DFT results

* Sc2Hf3Ge4 [P21/c]: r²SCAN V/N 19.2 Å³ per atom
* Ba3Cr2S6 [R-3c], (11-20) surface plane: r²SCAN surface energy γ 0.60 J m⁻²
* Y2FeCrO6 [P21/c]: r²SCAN+U bulk modulus B 200 GPa
* ZrPt [Cmcm]: r²SCAN bulk modulus B 178 GPa
* YMnSi [P4/nmm]: r²SCAN bulk modulus B 86 GPa
* BaMgTe2 [Pnma]: r²SCAN+rVV10 formation energy per atom -1.54 eV per atom
* InNbO4 [P2/c]: r²SCANh computed direct band gap 4.79 eV, computed band gap including spin-orbit coupling 4.67 eV, mass density 6.28 g/cm3, energy relative to competing phases -59 meV atom⁻¹
* SbTe [P-3m1]: r²SCAN+D4 mass density 6.34 g/cm3, energy relative to competing phases 3 meV atom⁻¹, density of states at the Fermi level 0.02 per eV per atom